DFT results

Formula & Space group & Case & Functional & Result \\
\hline
Ga2TeSe2 & I41md, no. 109 & - & a fit to the RPA's screening (on r²SCAN's bands) & inverse range of the screening 1.17 Å⁻¹ \\
BaDyCuTe3 & Cmcm, no. 63 & - & r²SCAN+rVV10 & elongation of the equilibrium shape 1.007; flatness of the equilibrium shape 1.1; share of the equilibrium shape on its main form of face 45 %; mean surface energy of the equilibrium shape 0.52 J/m²; formation energy of a 5 nm particle -1.342 eV per atom; sphericity of the equilibrium shape 0.90 \\
InAlO3 & P63/mmc, no. 194 & - & DFT-r2SCAN & shear modulus 99 GPa; Young's modulus 256 GPa \\
(131) TaNi5 surface & Cmmm, no. 65 & treated as non-magnetic & DFT-r2SCAN & work function 5.0 eV \\
Ba3ZnO4 & Pnma, no. 62 & - & DFT-r2SCAN & calculated band gap 3.5 eV \\
C4H4N2S2 & P21/c, no. 14 & - & the study of doping limits (r²SCAN+rVV10, against HSE06's band edges) & n-type doping limit below the conduction-band bottom 0.67 eV; p-type doping limit above the valence-band top 1.32 eV \\
(110) cubic perovskite strontium nickelate surface & - & - & DFT-r2SCAN & work function 6.1 eV \\
Rb4B9S9 & P-1, no. 2 & - & DFT-r2SCAN & shear modulus 7 GPa; Young's modulus 17 GPa \\
Ag2HgGeTe2S2 & C2 & As on S's site & r²SCAN+rVV10, against HSE06's band edges & defect's donor level, below the conduction-band bottom 0.62 eV; defect's acceptor level, above the valence-band top 0.56 eV; defect's deepest level, from the nearer band edge 0.30 eV; peak of the defect's emission 0.38 eV; defect's classical barrier to capture 0.19 eV \\
WTe3O12 & P-1 & - & DFT-HSE06 & calculated band gap with spin-orbit coupling 3.58 eV \\
Cu2GaAlSe4 & I-4 & neutral Se vacancy, Se-rich & DFT-r2SCAN & formation energy 3.2 eV \\
Li4Pd3Ga & R-3m & - & DFT-r2SCAN & magnetic moment 0.0 μB per atom \\